DFT results

- Bi2P2Te4IBr3 [Cm]: B3PW91 calculated energy band gap 1.27 eV